First-principles data

When P substituting for N (P_N) in rhombohedral Hf₃AuN (R3̄m, No. 166) (sublattice concentration 1/7) is calculated with N12 (remark: doubtful: it includes the strain energy of another functional's geometry), the substitution energy E_sub is 3.04 eV.
When rhombohedral Mg₃ZnGe₂O₈ (R3̄m, No. 166) is calculated with vdW-DF-C09, the mean atomic volume is 10.3 Å3/atom.
We ran r2SCAN+SOC on orthorhombic La₂Au₄Ga₃Al (C222, No. 21) and found that its DOS within ~0.4 eV of EF is 0.465 states/eV per atom.
When the B2 ScPt (110) surface (11.5 Å thick film) is calculated with r2SCAN+SOC, the DOS within ~0.2 eV of EF is 0.515 states/eV per atom.
When the cubic RuFeIrSi (110) surface (F4̄3m, No. 216) (8.3 Å thick film) is calculated with hybrid DFT (HSE06), the WF is 4.77 eV.
We ran DFT (PBEsol) on tetragonal BeCN₂ (I4̄m2, No. 119) and found that its GH is 35.98 GPa, its E_Hill is 98.31 GPa, its elastic constant C11 is 208.5 GPa, its elastic constant C12 is 9.06 GPa and its elastic constant C13 is 84.74 GPa.
When orthorhombic Zr₃CoGe₂ (Pnma, No. 62) is calculated with HSE12, the computed Eg is 0.00 eV.
When Y2Ge3 (C2/m) is calculated with WC, the DOS within ~0.4 eV of EF is 0.386 states/eV per atom.